Crystal; Symmetry; Case; Functional; Remark; Result
Cs2VOF5; I4mm, tetragonal; (100) slab, 12.4-Å-thick slab; optPBE-vdW; doubtful: it includes the strain energy of another functional's geometry; γ_surf 0.25 J m-2
Co4Pt5Cu; P4/mmm; Fe substituting for Co (site 2 of 2), 25% Fe; r²SCAN+rVV10; -; "DOS within ~0.4 eV of EF 0.716 states/eV per atom; degree of spin polarisation around EF -54.55 %; net spin magnetization integrated over the cell 11.09 μ_B; maximum local spin moment 3.285 μ_B"
TaCo4Ag; F-43m, cubic; -; PBEsol; -; unit-cell edge length a 6.629 Å
Hf3Zr3AuSb2; P31m, trigonal; Pb_Sb center, 1 out of 6; HSE06; -; substitution energy 1.43 eV
Li2SrAsH; Cmcm, orthorhombic; (100) slab, 6.3-Å-thick slab; SCAN; -; ionization potential 4.02 eV
ZrCuSn; P-6m2, hexagonal; -; r2SCAN; -; "unit-cell edge length a 4.420 Å; unit cell dimension c 6.668 Å"
LaPd5Al2; I4/mmm, tetragonal; (100) slab, 8.3-Å-thick slab; PBEsol; -; work function φ 4.09 eV
In3Ga5Al2P6As4; C2, monoclinic; -; SG4; -; cell volume per atom 22.6 Å³/atom
Ca3Mg4Y2; P-3m1; (10-10) surface, 9.5 Å film; r²SCAN+SOC; doubtful: it includes the strain energy of another functional's geometry; γ_surf 0.87 J m-2
BaNi2As2O8; R-3, rhombohedral; Ir_As center, 1 out of 8; HSE06; -; "calculated largest eigenvalue gap in the neighborhood of the Fermi level 2.498 eV; calculated gap between the highest occupied and lowest unoccupied levels 2.498 eV; net spin magnetization integrated over the cell 16 μ_B; maximum local spin moment 1.756 μ_B"
Y2C; Fd-3m; (001) surface, 12.8 Å film; LDA; -; DOS within ~0.2 eV of EF 0.963 states/eV per atom
GeSb4Se4; P-3m1, trigonal; As_Ge center, 1 out of 4; r²SCAN+rVV10; -; "unit-cell edge length a 4.099 Å; unit cell dimension c 16.70 Å; average of the 6 shortest interatomic distances from the doping site 2.792 Å; relative change in mean atomic volume -0.386 %"